{"compound": "Ta(NMe2)5 adsorbed on bare InP(110)", "system": "molecular adsorption, coverage 0.68 nm⁻²", "method": "RPBE-D3//r²SCAN+rVV10", "remark": "the same calculation in r2SCAN+rVV10 missed its lab check", "adsorption energy (negative if bound) [eV]": -0.92}